Computed values

When an O atom (neighbours Ga at 1.80 Å (which has 4 O), Zn at 1.99 Å (4 O), Zn at 2.04 Å (5 O)) in InGaZnO4 (amorphous) (defect-free, quenched sample 1, rearranged to a lower-energy structure, broadened by 1 eV, energy axis aligned to the experimental ZnO peak) is calculated with LAK with a full core hole on r2SCAN geometries (remark: such values missed their lab check; a learned potential made the glass), the O K-edge XANES onset energy at σ = 0.25 Mb is 531.57 eV, the centroid energy of the O K-edge absorption spectrum between 528 and 548 eV is 538.57 eV, the photon energy of the 1st of 2 absorption maxima at the oxygen K edge is 536.3 eV and the O K-edge absorption peak energy (2nd of 2 peaks) is 538.1 eV. When the mean spectrum of 8 random O atoms in non-crystalline In-Ga oxide of metal composition In:Ga = 1:1 (non-defective cell, melt-quench realization 1, spectrum broadened by 1 eV, photon energies calibrated using the experimental ZnO peak) is calculated with LAK with a full core hole on r2SCAN geometries (remark: such values missed their lab check; a learned potential made the glass), the O K-edge XANES onset energy at σ = 0.25 Mb is 531.59 eV, the centroid energy of the O K-edge absorption spectrum between 528 and 548 eV is 538.53 eV, the photon energy of the 1st of 2 absorption maxima at the oxygen K edge is 534.4 eV and the O K-edge absorption peak energy (2nd of 2 peaks) is 538.3 eV. We ran LAK with a full core hole on r2SCAN geometries on an O atom (neighbours Ga at 1.88 Å (which has 4 O), Zn at 2.03 Å (4 O), Zn at 2.05 Å (4 O); 3.58 Å from the defect) at an O vacancy (charge +2; the missing O was bonded to 1 In and 2 Ga; nearest metals In at 1.8 Å, Ga at 2.1 Å, Ga at 2.9 Å, Zn at 3.2 Å and Ga at 3.3 Å) in amorphous oxide with a metal composition of In:Ga:Zn = 1:2:1 (broadened by 1 eV, energy scale aligned to the experimental peak of ZnO) (remark: such values missed their lab check; a learned potential made the glass) and found that its O K-edge XANES onset energy at σ = 0.25 Mb is 532.27 eV, its centroid energy of the O K-edge absorption spectrum between 528 and 548 eV is 538.18 eV, its photon energy of the 1st of 3 absorption maxima at the oxygen K edge is 533.9 eV, its O K-edge absorption peak energy (2nd of 3 peaks) is 537.6 eV and its O K-edge XANES peak position (peak 3 of 3) is 544.0 eV. We ran r2SCAN with half a core hole on an O atom (neighbours In at 2.09 Å (which has 4 O), Zn at 2.22 Å (5 O), In at 2.22 Å (5 O), In at 2.28 Å (6 O)) in amorphous oxide with a metal composition of In:Ga:Zn = 4:1:1 (non-defective cell, melt-quench realization 4, spectrum broadened by 1 eV, photon energies calibrated using the experimental ZnO peak) (remark: such values missed their lab check; a learned potential made the glass) and found that its O K-edge XANES onset energy at σ = 0.25 Mb is 531.49 eV, its centroid energy of the O K-edge absorption spectrum between 528 and 548 eV is 537.87 eV, its photon energy of the 1st of 4 absorption maxima at the oxygen K edge is 533.9 eV, its O K-edge absorption peak energy (2nd of 4 peaks) is 535.6 eV, its O K-edge XANES peak position (peak 3 of 4) is 539.6 eV and its oxygen K-edge absorption peak energy (4th of 4 peaks) is 545.3 eV.